low-cristobalite SiO₂(101) with 4.9 NH₂ per square nanometre, etch step (*O)2Si(OH)2 + H2O(g) + H2O(g) → (*O)Si(OH)3 + *OH + H2O(g) (H2O breaking the Si-O back bond, with a second H2O as the proton's relay; once the site has reacted with 1 H2O), cell area 1.63 nm² by rev-vdW-DF2//r2SCAN+rVV10 (remark: not checked against measurements; the surface is metastable, as it has a lower form) -> pre-reaction coadsorption energy of the two molecules (negative values indicate binding) -1.06 eV, reaction energy from separated reactants to separated products 0.17 eV, energy of reaction for the most favourable site examined, with reactants and products at infinite separation -0.28 eV, reaction energy before product desorption (relative to isolated reactants) -0.55 eV
pristine (0001) facet of hexagonal-phase La₂O₃, C atom (bonded to 3 F and C; one of 2 alike) of intact adsorbed hexafluoroacetylacetone (enol), adsorbed at an areal density of 0.83/nm² by r2SCAN on r2SCAN+rVV10 geometries -> ground-state QTAIM charge of C 1.81 e, peak-to-peak variation of the initial-state carbon 1s shift among like atoms 0.30 eV
free-standing ZrO₂ slab (parent phase: antipolar orthorhombic Pbca, orientation: (001), cation layers: 6), indices referred to a 10.1 × 5.3 × 5.1 Å cell, clean surfaces, 1 Sr substituting for Zr and 1 O vacancy per 53 Å² surface cell, dopants in the top cation layer by r2SCAN on r2SCAN+rVV10 geometries (remark: the same calculation in r2SCAN+rVV10 missed its lab check; the doped film is only metastable with the dopants in the middle; includes a rearrangement of a face with the dopants in the middle) -> energy of segregation from the centre of the film (negative if favourable) -1.970 eV per Sr
monolayer MoS2, with one top S in 16 missing, reaction TiCl4 → TiCl3* + Cl* (dissociative adsorption), 1.40 nm² supercell by r2SCAN+rVV10 (remark: its electronic state is in doubt) -> length of the newly formed Ti-S bond in the product 2.47 angstrom, length of the newly formed Cl-Mo bond in the product 2.49 angstrom
SiH₄ adsorbed on the Si-terminated Mo₃Si(110) surface pre-covered by 5.9 I nm⁻², supercell area of 1.35 nm² by RPBE//rev-vdW-DF2 (remark: a rough estimate, and no saddle) -> molecular penetration barrier of the covering layer, gas-phase reference 1.93 eV
vacant O site near the boundary between non-crystalline HfO₂ and non-crystalline Al₂O₃, z = 5.5 Å into a-HfO₂ (z = 0 at interface 1), bonding neighbors: 3 Hf by r²SCAN (remark: one site in one model; a metastable level in HSE06; not converged with the cell's size; the same calculation in HSE06 missed its lab check) -> (+1/0) charge transition level above the a-HfO₂ VBM 3.35 eV
reaction Ir(MeCp)(chd)* → Ir(cyclo[CH2CHCHCHCHCH])(MeCp)* + H* on Ir(211) precovered with 7.7 NH per nm², 1.82 nm² cell, chd: 1,3-cyclohexadiene by harmonic transition-state theory on rev-vdW-DF2 (remark: this method missed its lab check on clean surfaces' barriers; the barrier may be far too high, as the path may not begin at the reactant's lowest pose; the barrier may be too low, as DFT didn't follow the whole path; DFT didn't follow the whole path; may be too fast, as any rise to the separated fragments isn't counted) -> log10(reaction probability per collision from the gas) at 300 °C, site blocking by the layer ignored -3.7
indium gallium oxide (amorphous, 1 In per 2 Ga), Ga atom (bonded to 4 O; 3.38 Å from the defect) at an O vacancy (charge 0; the missing O was bonded to 1 In and 2 Ga; nearest metals Ga at 1.7 Å, In at 1.8 Å, Ga at 2.4 Å, Ga at 3.4 Å and Ga at 3.4 Å) by r²SCAN (remark: such values missed their lab check; a learned potential made the glass; it may ionize in a larger cell; the sign means little, as η is near 1) -> C_Q (e²qQ/h) of ⁷¹Ga -13.8 MHz, asymmetry η_Q of the quadrupole coupling tensor 0.96
dissociation of adsorbed AlH₂(CH₃) into adsorbed AlH(CH₃) and H on the Al/Ru-terminated RuAl(110) surface by rev-vdW-DF2 (remark: this method puts whole depositions too far uphill; a bond is so stretched that an adsorbate may be little more than its pieces) -> reaction energy for separately adsorbed reactants and products 0.02 eV
β-Si₃N₄(0001) with 6.0 NH₂/nm² and 6.0 NH/nm², band of the rock of CH2 bonded to C and N (mixed with the rock of CH3 bonded to C; rock of CH3 bonded to N; the higher in wavenumber of 2 such; one mode per cell) at the reacting site after the step N-Hf(NH2)(NEtMe)2* + NH3 → N-Hf(NH2)2(NEtMe)* + HNEtMe (earlier: Hf(NEtMe)4 binds at N-H and loses NEtMe as HNEtMe, then NH3 replaces the grafted group's NEtMe with NH2, releasing HNEtMe), 1.5 nm² surface cell by rev-vdW-DF2 (remark: not checked against measurements; the product may have lower forms) -> IR intensity per cell with the field normal to the surface 1.3 km/mol
clean (110) surface of In₀.₅Ga₀.₅As, surface Ga atom (bonded to 3 As, and to F of the adsorbate; 0.4 Å below the adsorbate-free surface's top heavy atom) beside reacted XeF2 (split into Xe (with no bond to the surface), F (on Ga) and F (on As)), adsorbed at an areal density of 0.69/nm² by HSE06 ΔSCF on r2SCAN+rVV10 geometries (remark: its lab check passed, but had no case like this; the alloy is an ordered stand-in; its calibration, in a metal, may not carry over; other products may be lower) -> Ga 2p3/2 core-level binding energy (CLBE, from the surface's pre-adsorption vacuum level, aligned to one measured peak) 1121.71 eV
SiH₄(ads) → SiH₃(ads) + H(ads) on C54 TiSi₂(111) (Si termination, CH₃ precoverage 10.3 nm⁻²), supercell area of 1.36 nm² by harmonic transition-state theory on optB88-vdW//rev-vdW-DF2 (remark: the same calculation in rev-vdW-DF2 missed its lab check on clean surfaces' barriers; the layer has a lower arrangement that the search missed; the surface itself rearranges; may include a further rebuilding of the surface) -> log10(reaction probability per collision from the gas) at 300 °C, site blocking by the layer ignored -9.9
the gas-phase ion-pair formation e⁻ + GaMe(NMe2)2 → GaMe(NMe2)⁻ + NMe2⁺ (rearranged) + e⁻ by B2GP-PLYP-D3(BJ)//ωB97X-D3(BJ) (remark: not checked against measurements) -> thermodynamic threshold energy at 0 K 7.78 eV
Si₂ON₂ (disilicon dinitride oxide) (space group Cmc2₁), Zn interstitial defect (Znᵢ) by G₀W₀@r2SCAN + r2SCAN relaxation energies (remark: a lower state may be missing; the host's gap may be too narrow; not converged with the cell's size; not checked against measurements) -> (0/+) charge transition level above the VBM 3.99 eV
the reaction H2* → 2 H* on Mo(321) precovered with 3.6 N(CH3)2 per nm², 1.11 nm² cell by RPBE//rev-vdW-DF2 (remark: an adsorbed state may be short-lived; it may split as it lands) -> E_a from the adsorbed reactant 0.05 eV
gaseous Sc(allyl)3, name: tris(allyl)scandium by ωB97M-V//ωB97X-D3(BJ) (remark: not checked against measurements) -> vertical IE 7.62 eV, adiabatic ionization energy (AIE) 7.14 eV, EA_ad 0.40 eV, negative-ion vertical detachment energy 0.56 eV
2H-molybdenum diselenide, Mn interstitial defect (Mnᵢ) by r2SCAN+rVV10 (remark: a lower state may be missing) -> unpaired electron count at charge +2 5, unpaired electron count at charge +1 4, unpaired electron count at charge -1 2, local magnetic moment on the Mn atom in charge state +2, within its PAW sphere 4.29 Bohr magnetons, local magnetic moment on the Mn atom in charge state +1, within its PAW sphere 4.08 Bohr magnetons, local magnetic moment on the Mn atom in charge state -1, within its PAW sphere 3.22 Bohr magnetons
ferroelectric o-phase (Pca21) ZrO₂ (001) layer between two grounded Ti-terminated TiN (111) contacts, 8 cation planes thick, rock-salt TiN strained to fit the film, abrupt single-domain model, polarization counted from cubic fluorite, with 1/2 N added for each outermost cation at its top interface, polarized away from the top interface, at the interface that the polarization points away from by r2SCAN+rVV10 (remark: not checked against measurements) -> density of atomic contacts across the interface between film-side N and electrode-side Ti 11.3 per nm², shortest distance from a film nitrogen atom to an electrode titanium atom 2.03 angstrom, avg. contact length, film N to electrode Ti 2.13 angstrom, density of atomic contacts across the interface between film-side O and electrode-side Ti 22.5 per nm², shortest distance from a film oxygen atom to an electrode titanium atom 2.07 angstrom, avg. contact length, film O to electrode Ti 2.14 angstrom
β-silicon carbide, F substituting for C (FC), M_tot = 1 μ_B at q = +2, M_tot = 0 μ_B at q = +1 by DD-r2SCAN (remark: one vibration describes it poorly; such values missed their lab check) -> Huang–Rhys S of the final charge state +2 after a vertical transition at the geometry of charge state +1 37, effective vibrational quantum ħΩ at charge +2 along the generalized coordinate Q between charge states +2 and +1 26 meV, Huang–Rhys S of the final charge state +1 after a vertical transition at the geometry of charge state +2 14, effective vibrational quantum ħΩ at charge +1 along the generalized coordinate Q between charge states +2 and +1 36 meV
amorphous ZrO2, reaction Zr-O + H2S → Zr-SH + H-O of one molecule with one Zr-O bond, at one 1.96 Å bond picked for a low product, with the attacked Zr bonded to 6 O, and the leaving O to 2 Zr at an angle of 146° to the bond by r2SCAN+rVV10 (remark: not checked against measurements; a learned potential made the glass; other bonds change too; the search is unsure in glasses with a metal) -> reactant complex energy with respect to the isolated molecule and the empty glass 0.79 eV
diamond (carbon), pair made of a substitutional Mg atom and a substitutional N atom (MgC–NC), charge 0, Cs but nearly C3v symmetry, atom: the defect's N, with 3 C and 1 Mg as neighbours by RPBE at r2SCAN's lattice -> Einstein frequency along the stiffest axis (all other atoms fixed) 946 cm-1
Eu-substituted m-phase Hf₀.₅Zr₀.₅O₂ (P21/c) with a Eu cation fraction of 12.5% and a compensating O-vacancy fraction of 3.12%, fully relaxed Hf₁₄Zr₁₄Eu₄O₆₂ supercell, one special quasi-random structure by r2SCAN+rVV10 (remark: not checked against measurements) -> shortest axis of the pseudocubic unit cell 5.167 angstrom, intermediate pseudo-cubic cell parameter 5.235 angstrom, longest pseudocubic lattice parameter 5.317 angstrom
zinc-blende GaSb (space group F-43m), Ti on Ga's site, net spin 1 μB at charge 0 and 2 μB at charge -1 by r²SCAN -> ΔQ (0/-1) 1.32 amu^½ Å, ΔR_max between charge states 0 and -1 0.03 angstrom
InF₃ (01-12), reaction In(dmae)3* → In vacancy + In(dmae)3(g) (dmae = 2-dimethylaminoethoxide) at a top In atom (originally bonded to 6 F), 1.17 nm² supercell by r2SCAN+rVV10 (remark: not checked against measurements; crowded by its periodic images) -> energy required for desorption of the etch product 5.06 eV